Relaxed structures from a DFT study of W on Si's site at the Si core of the Frank partial of vacancy type in SiC (P63mc)

They can include metastable forms and reference structures, such as a clean host or a free molecule. Learned potentials proposed many of the starting structures, and made any amorphous part.

The defect in the perfect supercell (C384Si383W, charge +1, net moment 1 μB), relaxed in r2SCAN:
768
Lattice="15.992 -20.1532 0 15.992 20.1532 0 0 0 12.3107" pbc="T T T"
C 17.769 -15.736 0
Si 15.991 -15.111 -0.001
C 10.661 -13.227 0
C 15.992 -13.225 0
C 21.323 -13.226 0
Si 14.215 -12.594 0
Si 19.546 -12.594 0
C 8.885 -10.702 0
C 14.215 -10.701 0
C 19.546 -10.701 0
Si 10.662 -10.078 0
Si 15.992 -10.076 0
Si 21.322 -10.077 0
C 10.663 -8.189 0
C 15.992 -8.189 0
C 21.322 -8.189 0
Si 7.112 -7.561 0
Si 12.44 -7.558 0
Si 17.769 -7.557 0
Si 23.097 -7.559 0
C 7.113 -5.665 0
C 12.44 -5.664 0
C 17.769 -5.663 0
C 23.098 -5.664 0
Si 10.666 -5.04 0
Si 15.993 -5.039 0
Si 21.32 -5.04 0
Si 26.646 -5.041 -0.001
C 10.666 -3.151 0
C 15.993 -3.151 0
C 21.321 -3.151 0
Si 8.893 -2.519 -0.001
Si 14.217 -2.52 0
Si 19.544 -2.52 0
Si 24.868 -2.519 -0.001
C 8.889 -0.625 0
C 14.217 -0.625 0
C 19.545 -0.625 0
C 24.874 -0.625 0
Si 10.667 -0.001 0
Si 15.993 -0.002 0
Si 21.321 -0.001 0
Si 26.647 0.001 -0.001
C 5.335 1.891 0
C 10.664 1.887 0
C 15.993 1.887 0
C 21.322 1.887 0
C 26.652 1.888 0
Si 7.115 2.522 -0.001
Si 12.441 2.518 0
Si 17.769 2.518 0
Si 23.098 2.519 0
C 7.109 4.415 0
C 12.439 4.413 0
C 17.769 4.413 0
C 23.099 4.413 0
C 28.43 4.415 0
Si 5.334 5.041 -0.001
Si 10.663 5.036 0
Si 15.992 5.035 0
Si 21.322 5.036 0
Si 26.651 5.039 0
C 10.661 6.925 0
C 15.992 6.924 0
C 21.323 6.925 0
Si 8.884 7.556 0
Si 14.215 7.553 0
Si 19.546 7.553 0
Si 24.876 7.557 0
C 14.214 9.449 0
C 8.883 9.451 0
C 19.547 9.45 0
Si 10.659 10.072 0
Si 15.992 10.067 -0.001
Si 21.325 10.071 0
C 10.659 11.963 0
C 21.325 11.963 -0.001
Si 12.434 12.589 0
C 12.434 14.488 0
C 17.77 14.486 0
Si 15.098 -17.625 1.539
C 15.103 -15.736 1.539
Si 13.325 -15.112 1.539
Si 18.659 -15.111 1.539
C 13.326 -13.226 1.539
C 18.658 -13.226 1.539
Si 11.549 -12.595 1.539
Si 16.881 -12.593 1.539
C 11.55 -10.701 1.539
C 16.88 -10.701 1.539
C 22.211 -10.701 1.539
Si 7.998 -10.079 1.539
Si 13.327 -10.077 1.539
Si 18.657 -10.077 1.539
C 7.998 -8.19 1.539
C 13.327 -8.189 1.539
C 18.657 -8.189 1.539
C 23.987 -8.19 1.539
Si 9.776 -7.559 1.539
Si 15.104 -7.558 1.539
Si 20.433 -7.558 1.539
Si 25.761 -7.56 1.539
C 9.776 -5.664 1.539
C 15.105 -5.663 1.539
C 20.433 -5.664 1.539
C 25.762 -5.664 1.539
Si 8.003 -5.041 1.54
Si 13.329 -5.04 1.539
Si 18.657 -5.04 1.539
Si 23.983 -5.04 1.539
C 2.773 -3.165 1.545
C 8.005 -3.152 1.54
C 13.329 -3.151 1.539
C 18.657 -3.151 1.539
C 23.984 -3.151 1.539
C 29.306 -3.15 1.539
Si 6.237 -2.517 1.54
Si 11.555 -2.52 1.539
Si 16.881 -2.52 1.539
Si 22.207 -2.52 1.539
Si 27.524 -2.519 1.539
C 6.226 -0.623 1.539
C 11.552 -0.625 1.539
C 16.881 -0.625 1.539
C 22.21 -0.625 1.539
C 27.54 -0.624 1.538
C 0.9 -0.528 1.535
Si 2.715 0.032 1.536
Si 8.006 0.001 1.539
Si 13.33 -0.002 1.539
Si 18.657 -0.002 1.539
Si 23.984 0 1.539
Si 29.311 0.007 1.538
C 2.673 1.903 1.539
C 7.999 1.889 1.539
C 13.328 1.887 1.539
C 18.658 1.887 1.539
C 23.987 1.888 1.539
C 29.317 1.89 1.539
Si 4.455 2.53 1.539
Si 9.778 2.519 1.539
Si 15.105 2.517 1.539
Si 20.434 2.518 1.539
Si 25.762 2.52 1.539
C 4.445 4.419 1.539
C 9.774 4.413 1.539
C 15.104 4.412 1.539
C 20.434 4.413 1.539
C 25.765 4.414 1.539
Si 7.999 5.039 1.539
Si 13.328 5.035 1.539
Si 18.657 5.035 1.539
Si 23.987 5.037 1.539
C 7.996 6.926 1.539
C 13.326 6.924 1.539
C 18.658 6.925 1.539
C 23.988 6.926 1.539
Si 6.22 7.558 1.539
Si 11.549 7.554 1.539
Si 16.881 7.552 1.539
Si 22.212 7.555 1.539
C 11.548 9.449 1.539
C 16.881 9.449 1.539
C 22.212 9.451 1.539
Si 7.995 10.075 1.539
Si 13.324 10.068 1.539
Si 18.659 10.068 1.539
C 13.323 11.959 1.539
C 18.66 11.961 1.539
Si 15.097 12.578 1.539
Si 20.441 12.584 1.54
C 15.098 14.477 1.539
C 20.446 14.484 1.54
Si 13.316 15.107 1.539
Si 18.672 15.074 1.54
W 16.883 17.636 1.538
Si 15.983 -20.125 3.107
C 15.988 -18.25 3.084
Si 17.771 -17.625 3.082
C 17.769 -15.736 3.078
Si 15.991 -15.111 3.079
C 10.661 -13.227 3.078
C 15.992 -13.225 3.078
C 21.323 -13.226 3.078
Si 14.215 -12.594 3.078
Si 19.546 -12.594 3.078
C 8.885 -10.702 3.078
C 14.215 -10.701 3.078
C 19.546 -10.701 3.078
Si 10.662 -10.078 3.078
Si 15.992 -10.076 3.078
Si 21.322 -10.077 3.078
C 10.663 -8.189 3.078
C 15.992 -8.189 3.078
C 21.322 -8.189 3.078
Si 7.113 -7.561 3.079
Si 12.44 -7.558 3.078
Si 17.769 -7.557 3.078
Si 23.097 -7.559 3.078
C 7.113 -5.665 3.079
C 12.44 -5.664 3.078
C 17.769 -5.663 3.078
C 23.098 -5.664 3.078
Si 5.343 -5.043 3.083
Si 10.666 -5.04 3.078
Si 15.993 -5.039 3.078
Si 21.32 -5.04 3.078
Si 26.646 -5.042 3.078
C 5.359 -3.152 3.088
C 10.666 -3.151 3.079
C 15.993 -3.151 3.078
C 21.321 -3.151 3.078
C 26.646 -3.152 3.079
Si 3.603 -2.511 3.113
Si 8.894 -2.519 3.08
Si 14.217 -2.52 3.078
Si 19.544 -2.52 3.078
Si 24.868 -2.52 3.078
C 3.566 -0.62 3.081
C 8.889 -0.625 3.079
C 14.217 -0.625 3.078
C 19.545 -0.625 3.078
C 24.874 -0.625 3.078
C 30.208 -0.621 3.079
Si 5.349 0.006 3.081
Si 10.667 -0.001 3.078
Si 15.993 -0.002 3.078
Si 21.321 -0.001 3.078
Si 26.647 0.001 3.078
C 5.336 1.891 3.079
C 10.664 1.887 3.078
C 15.993 1.887 3.078
C 21.322 1.887 3.078
C 26.652 1.888 3.078
Si 7.115 2.522 3.079
Si 12.441 2.518 3.078
Si 17.769 2.518 3.078
Si 23.098 2.519 3.078
Si 28.426 2.523 3.079
C 7.109 4.415 3.078
C 12.439 4.413 3.078
C 17.769 4.413 3.078
C 23.099 4.413 3.078
C 28.43 4.415 3.078
Si 5.334 5.041 3.079
Si 10.663 5.036 3.078
Si 15.992 5.035 3.078
Si 21.322 5.036 3.078
Si 26.651 5.039 3.078
C 10.661 6.925 3.078
C 15.992 6.924 3.078
C 21.323 6.925 3.078
Si 8.885 7.556 3.078
Si 14.215 7.553 3.078
Si 19.546 7.553 3.078
Si 24.876 7.557 3.078
C 14.214 9.448 3.078
C 8.883 9.451 3.078
C 19.547 9.45 3.078
Si 10.659 10.072 3.078
Si 15.991 10.067 3.079
Si 21.325 10.071 3.079
C 10.659 11.962 3.078
C 15.991 11.959 3.08
C 21.325 11.962 3.079
Si 12.434 12.589 3.078
Si 17.771 12.58 3.081
C 12.435 14.487 3.078
C 17.771 14.484 3.079
Si 15.98 15.055 3.094
C 15.931 16.951 3.148
Si 14.164 17.642 3.094
Si 15.097 -17.622 4.623
C 15.102 -15.734 4.619
Si 13.324 -15.111 4.617
Si 18.659 -15.112 4.617
C 13.326 -13.225 4.617
C 18.658 -13.226 4.617
Si 11.549 -12.595 4.617
Si 16.881 -12.593 4.617
C 11.55 -10.701 4.617
C 16.881 -10.701 4.617
C 22.211 -10.701 4.617
Si 7.998 -10.079 4.617
Si 13.327 -10.077 4.617
Si 18.657 -10.077 4.617
C 7.998 -8.19 4.617
C 13.327 -8.189 4.617
C 18.657 -8.189 4.617
C 23.986 -8.19 4.617
Si 9.776 -7.559 4.617
Si 15.104 -7.558 4.617
Si 20.433 -7.558 4.617
Si 25.761 -7.56 4.617
C 9.777 -5.664 4.617
C 15.105 -5.663 4.617
C 20.433 -5.664 4.616
C 25.762 -5.665 4.617
Si 8.003 -5.041 4.619
Si 13.329 -5.04 4.617
Si 18.657 -5.04 4.617
Si 23.983 -5.04 4.617
C 2.667 -3.151 4.62
C 8.007 -3.152 4.621
C 13.329 -3.151 4.617
C 18.657 -3.151 4.616
C 23.984 -3.151 4.617
C 29.298 -3.156 4.628
Si 6.239 -2.518 4.626
Si 11.555 -2.52 4.617
Si 16.881 -2.52 4.617
Si 22.206 -2.52 4.617
Si 27.523 -2.52 4.622
C 0.89 -0.626 4.619
C 6.227 -0.624 4.62
C 11.553 -0.625 4.617
C 16.881 -0.625 4.617
C 22.209 -0.625 4.616
C 27.538 -0.625 4.617
Si 2.672 0.006 4.621
Si 8.005 0.001 4.619
Si 13.33 -0.002 4.617
Si 18.657 -0.002 4.617
Si 23.984 0 4.617
Si 29.31 0.005 4.622
C 2.666 1.889 4.617
C 7.999 1.888 4.617
C 13.328 1.887 4.617
C 18.658 1.887 4.617
C 23.987 1.888 4.616
C 29.316 1.89 4.618
Si 4.447 2.523 4.618
Si 9.777 2.519 4.617
Si 15.105 2.517 4.617
Si 20.433 2.518 4.617
Si 25.762 2.52 4.617
C 4.443 4.415 4.617
C 9.774 4.413 4.617
C 15.104 4.412 4.617
C 20.434 4.413 4.617
C 25.764 4.414 4.617
Si 7.998 5.038 4.617
Si 13.328 5.035 4.617
Si 18.657 5.035 4.617
Si 23.987 5.037 4.617
C 7.996 6.926 4.617
C 13.326 6.924 4.617
C 18.658 6.925 4.617
C 23.988 6.926 4.617
Si 6.22 7.558 4.617
Si 11.549 7.554 4.617
Si 16.881 7.552 4.617
Si 22.212 7.555 4.617
C 11.548 9.449 4.617
C 16.881 9.448 4.617
C 22.212 9.451 4.617
Si 7.995 10.075 4.617
Si 13.323 10.068 4.617
Si 18.658 10.069 4.618
C 13.322 11.957 4.617
C 18.659 11.961 4.618
Si 15.097 12.575 4.623
Si 20.437 12.591 4.618
C 15.092 14.469 4.63
C 20.436 14.49 4.617
Si 13.315 15.105 4.62
Si 18.662 15.108 4.621
Si 16.887 17.637 4.651
Si 15.987 -20.149 6.161
C 15.991 -18.264 6.156
Si 17.769 -17.63 6.157
C 17.769 -15.738 6.155
Si 15.992 -15.111 6.156
C 10.661 -13.227 6.155
C 15.992 -13.225 6.156
C 21.323 -13.227 6.155
Si 14.215 -12.594 6.155
Si 19.546 -12.594 6.156
C 8.885 -10.702 6.156
C 14.215 -10.701 6.155
C 19.546 -10.701 6.155
Si 10.662 -10.078 6.156
Si 15.992 -10.076 6.155
Si 21.322 -10.077 6.155
C 10.663 -8.189 6.156
C 15.992 -8.189 6.155
C 21.322 -8.189 6.155
Si 7.11 -7.56 6.156
Si 12.44 -7.558 6.156
Si 17.769 -7.557 6.155
Si 23.097 -7.559 6.155
C 7.11 -5.663 6.156
C 12.441 -5.664 6.156
C 17.769 -5.663 6.155
C 23.097 -5.664 6.155
Si 5.336 -5.041 6.157
Si 10.666 -5.04 6.156
Si 15.993 -5.039 6.155
Si 21.32 -5.04 6.155
Si 26.645 -5.042 6.156
C 5.335 -3.151 6.157
C 10.667 -3.151 6.157
C 15.993 -3.151 6.155
C 21.32 -3.151 6.155
C 26.644 -3.153 6.158
Si 3.562 -2.518 6.163
Si 8.894 -2.519 6.158
Si 14.218 -2.52 6.156
Si 19.544 -2.52 6.155
Si 24.867 -2.52 6.157
C 3.557 -0.625 6.156
C 8.889 -0.625 6.157
C 14.217 -0.625 6.156
C 19.545 -0.625 6.155
C 24.873 -0.625 6.155
C 30.205 -0.625 6.155
Si 5.338 0.002 6.157
Si 10.667 -0.001 6.156
Si 15.993 -0.002 6.155
Si 21.32 -0.001 6.155
Si 26.647 0.001 6.156
C 5.332 1.888 6.156
C 10.664 1.887 6.156
C 15.993 1.887 6.155
C 21.322 1.887 6.155
C 26.651 1.888 6.155
Si 7.112 2.521 6.156
Si 12.441 2.518 6.156
Si 17.769 2.517 6.155
Si 23.097 2.519 6.155
Si 28.425 2.523 6.156
C 7.108 4.414 6.155
C 12.439 4.412 6.156
C 17.769 4.412 6.155
C 23.099 4.413 6.155
C 28.429 4.415 6.156
Si 5.332 5.039 6.156
Si 10.663 5.036 6.156
Si 15.992 5.034 6.155
Si 21.322 5.036 6.155
Si 26.651 5.039 6.155
C 10.661 6.925 6.156
C 15.992 6.924 6.156
C 21.323 6.925 6.156
Si 8.885 7.556 6.156
Si 14.215 7.553 6.156
Si 19.546 7.554 6.156
Si 24.876 7.557 6.156
C 14.215 9.448 6.156
C 8.883 9.451 6.156
C 19.547 9.45 6.156
Si 10.659 10.072 6.156
Si 15.992 10.067 6.157
Si 21.324 10.073 6.156
C 10.658 11.962 6.156
C 15.992 11.957 6.158
C 21.324 11.964 6.156
Si 12.433 12.589 6.157
Si 17.769 12.588 6.157
C 12.432 14.486 6.157
C 17.767 14.488 6.155
Si 15.989 15.102 6.16
C 15.986 16.996 6.163
Si 14.205 17.634 6.159
Si 15.1 -17.63 7.694
C 15.103 -15.738 7.694
Si 13.325 -15.113 7.694
Si 18.658 -15.113 7.694
C 13.327 -13.226 7.694
C 18.658 -13.226 7.694
Si 11.549 -12.595 7.694
Si 16.881 -12.593 7.694
C 11.55 -10.701 7.694
C 16.881 -10.7 7.694
C 22.21 -10.702 7.694
Si 7.997 -10.079 7.695
Si 13.327 -10.077 7.694
Si 18.657 -10.076 7.694
C 7.997 -8.189 7.695
C 13.328 -8.189 7.694
C 18.657 -8.189 7.694
C 23.986 -8.19 7.694
Si 9.775 -7.559 7.695
Si 15.104 -7.557 7.694
Si 20.433 -7.558 7.694
Si 25.76 -7.561 7.694
C 9.775 -5.663 7.695
C 15.105 -5.663 7.694
C 20.433 -5.664 7.694
C 25.76 -5.666 7.694
Si 8.001 -5.04 7.695
Si 13.329 -5.04 7.695
Si 18.657 -5.039 7.694
Si 23.982 -5.041 7.694
C 2.665 -3.152 7.695
C 8 -3.151 7.695
C 13.33 -3.151 7.695
C 18.657 -3.151 7.694
C 23.981 -3.152 7.694
C 29.312 -3.154 7.693
Si 6.227 -2.519 7.695
Si 11.556 -2.52 7.695
Si 16.881 -2.52 7.694
Si 22.205 -2.52 7.694
Si 27.532 -2.52 7.694
C 0.889 -0.626 7.693
C 6.223 -0.625 7.695
C 11.553 -0.625 7.695
C 16.881 -0.625 7.694
C 22.209 -0.625 7.694
C 27.539 -0.625 7.694
Si 2.668 0.003 7.694
Si 8.002 0 7.695
Si 13.33 -0.001 7.694
Si 18.657 -0.002 7.694
Si 23.983 0 7.694
Si 29.312 0.002 7.693
C 2.666 1.888 7.694
C 7.998 1.888 7.694
C 13.328 1.887 7.694
C 18.658 1.887 7.694
C 23.986 1.888 7.694
C 29.317 1.889 7.694
Si 4.445 2.522 7.694
Si 9.776 2.519 7.694
Si 15.105 2.517 7.694
Si 20.434 2.518 7.694
Si 25.761 2.52 7.694
C 4.442 4.414 7.694
C 9.774 4.413 7.694
C 15.104 4.412 7.694
C 20.434 4.413 7.694
C 25.764 4.414 7.694
Si 7.998 5.038 7.694
Si 13.328 5.035 7.694
Si 18.658 5.035 7.694
Si 23.986 5.037 7.694
C 7.996 6.925 7.694
C 13.327 6.924 7.694
C 18.658 6.924 7.694
C 23.988 6.926 7.694
Si 6.22 7.558 7.694
Si 11.55 7.554 7.694
Si 16.881 7.552 7.695
Si 22.211 7.556 7.694
C 11.549 9.45 7.694
C 16.882 9.447 7.695
C 22.212 9.451 7.695
Si 7.994 10.074 7.694
Si 13.325 10.07 7.694
Si 18.658 10.071 7.695
C 13.325 11.96 7.694
C 18.658 11.963 7.695
Si 15.1 12.586 7.695
Si 20.436 12.592 7.695
C 15.099 14.485 7.695
C 20.435 14.49 7.695
Si 13.32 15.109 7.694
Si 18.659 15.11 7.695
Si 16.882 17.634 7.694
Si 15.987 -20.149 9.225
C 15.991 -18.264 9.232
Si 17.769 -17.63 9.231
C 17.769 -15.738 9.233
Si 15.992 -15.111 9.232
C 10.661 -13.227 9.233
C 15.992 -13.225 9.233
C 21.323 -13.227 9.233
Si 14.215 -12.594 9.233
Si 19.546 -12.594 9.233
C 8.885 -10.701 9.233
C 14.215 -10.701 9.233
C 19.546 -10.701 9.233
Si 10.662 -10.078 9.233
Si 15.992 -10.076 9.233
Si 21.322 -10.077 9.233
C 10.662 -8.189 9.233
C 15.992 -8.189 9.233
C 21.322 -8.189 9.233
Si 7.11 -7.56 9.233
Si 12.44 -7.558 9.233
Si 17.769 -7.557 9.233
Si 23.097 -7.559 9.233
C 7.109 -5.663 9.234
C 12.44 -5.664 9.233
C 17.769 -5.663 9.233
C 23.097 -5.664 9.233
Si 5.335 -5.041 9.232
Si 10.666 -5.04 9.233
Si 15.993 -5.039 9.233
Si 21.32 -5.04 9.233
Si 26.645 -5.042 9.232
C 5.335 -3.151 9.233
C 10.667 -3.151 9.233
C 15.993 -3.151 9.233
C 21.32 -3.151 9.233
C 26.643 -3.152 9.229
Si 3.562 -2.518 9.227
Si 8.894 -2.519 9.232
Si 14.218 -2.52 9.233
Si 19.544 -2.52 9.233
Si 24.866 -2.52 9.231
C 3.557 -0.625 9.232
C 8.889 -0.625 9.232
C 14.217 -0.625 9.233
C 19.545 -0.625 9.233
C 24.873 -0.625 9.232
C 30.205 -0.625 9.232
Si 5.338 0.002 9.232
Si 10.667 -0.001 9.233
Si 15.993 -0.002 9.233
Si 21.32 -0.001 9.233
Si 26.647 0.001 9.231
C 5.332 1.888 9.233
C 10.664 1.887 9.233
C 15.993 1.887 9.233
C 21.322 1.887 9.233
C 26.651 1.888 9.232
Si 7.112 2.52 9.233
Si 12.441 2.518 9.233
Si 17.769 2.517 9.233
Si 23.098 2.519 9.233
Si 28.425 2.523 9.231
C 7.108 4.414 9.233
C 12.439 4.413 9.233
C 17.769 4.412 9.233
C 23.099 4.413 9.233
C 28.429 4.415 9.232
Si 5.332 5.039 9.233
Si 10.663 5.036 9.233
Si 15.992 5.034 9.233
Si 21.322 5.036 9.233
Si 26.651 5.039 9.233
C 10.661 6.925 9.233
C 15.992 6.924 9.233
C 21.323 6.925 9.233
Si 8.885 7.556 9.233
Si 14.215 7.553 9.233
Si 19.546 7.554 9.233
Si 24.876 7.557 9.233
C 14.215 9.449 9.233
C 8.883 9.451 9.233
C 19.547 9.45 9.233
Si 10.659 10.072 9.233
Si 15.992 10.067 9.232
Si 21.324 10.073 9.233
C 10.658 11.962 9.233
C 15.992 11.958 9.231
C 21.324 11.964 9.233
Si 12.433 12.589 9.232
Si 17.768 12.589 9.233
C 12.432 14.486 9.231
C 17.767 14.488 9.234
Si 15.989 15.103 9.229
C 15.985 16.997 9.225
Si 14.204 17.634 9.228
Si 16.886 17.637 10.738
Si 15.097 -17.622 10.764
C 15.102 -15.734 10.77
Si 13.324 -15.111 10.771
Si 18.659 -15.112 10.771
C 13.326 -13.225 10.772
C 18.658 -13.226 10.772
Si 11.549 -12.595 10.772
Si 16.881 -12.593 10.772
C 11.55 -10.701 10.772
C 16.881 -10.701 10.772
C 22.211 -10.701 10.772
Si 7.998 -10.079 10.772
Si 13.327 -10.077 10.772
Si 18.657 -10.077 10.772
C 7.998 -8.19 10.772
C 13.327 -8.189 10.772
C 18.657 -8.189 10.772
C 23.986 -8.19 10.772
Si 9.776 -7.559 10.772
Si 15.104 -7.558 10.772
Si 20.433 -7.558 10.772
Si 25.761 -7.56 10.772
C 9.776 -5.664 10.772
C 15.105 -5.663 10.772
C 20.433 -5.664 10.772
C 25.762 -5.665 10.771
Si 8.003 -5.041 10.771
Si 13.329 -5.04 10.772
Si 18.657 -5.04 10.772
Si 23.983 -5.04 10.772
C 2.666 -3.151 10.772
C 8.006 -3.152 10.77
C 13.329 -3.151 10.772
C 18.657 -3.151 10.772
C 23.984 -3.151 10.771
C 29.295 -3.155 10.758
Si 6.238 -2.518 10.764
Si 11.555 -2.52 10.772
Si 16.881 -2.52 10.772
Si 22.206 -2.52 10.772
Si 27.521 -2.519 10.765
C 0.89 -0.626 10.765
C 6.227 -0.624 10.769
C 11.553 -0.625 10.772
C 16.881 -0.625 10.772
C 22.209 -0.625 10.772
C 27.537 -0.625 10.771
Si 2.672 0.006 10.767
Si 8.005 0.001 10.771
Si 13.33 -0.002 10.772
Si 18.657 -0.002 10.772
Si 23.984 0 10.771
Si 29.309 0.006 10.765
C 2.666 1.889 10.772
C 7.999 1.888 10.771
C 13.328 1.887 10.772
C 18.658 1.887 10.772
C 23.987 1.888 10.772
C 29.316 1.891 10.77
Si 4.447 2.523 10.771
Si 9.777 2.519 10.772
Si 15.105 2.517 10.772
Si 20.434 2.518 10.772
Si 25.762 2.52 10.771
C 4.443 4.415 10.772
C 9.774 4.413 10.772
C 15.104 4.412 10.772
C 20.434 4.413 10.772
C 25.764 4.414 10.772
Si 7.998 5.038 10.771
Si 13.328 5.035 10.772
Si 18.657 5.035 10.772
Si 23.987 5.037 10.772
C 7.996 6.926 10.772
C 13.326 6.924 10.772
C 18.658 6.925 10.772
C 23.988 6.926 10.772
Si 6.22 7.558 10.771
Si 11.549 7.554 10.772
Si 16.881 7.552 10.772
Si 22.212 7.555 10.772
C 11.548 9.449 10.772
C 16.881 9.449 10.772
C 22.212 9.451 10.772
Si 7.995 10.075 10.772
Si 13.324 10.068 10.772
Si 18.658 10.069 10.771
C 13.322 11.958 10.771
C 18.659 11.962 10.771
Si 15.097 12.577 10.766
Si 20.437 12.591 10.772
C 15.092 14.472 10.761
C 20.436 14.49 10.773
Si 13.314 15.106 10.768
Si 18.661 15.108 10.768
C 15.924 16.961 12.24
Si 15.983 -20.124 12.275
C 15.988 -18.25 12.304
Si 17.771 -17.625 12.307
Si 5.342 -5.043 12.307
C 5.356 -3.152 12.304
C 26.646 -3.151 12.309
Si 3.599 -2.513 12.28
C 3.567 -0.622 12.306
C 30.206 -0.619 12.307
Si 5.349 0.005 12.307
Si 28.426 2.523 12.309
C 15.991 11.96 12.309
Si 17.77 12.581 12.309
Si 15.98 15.06 12.296
Si 14.159 17.643 12.292
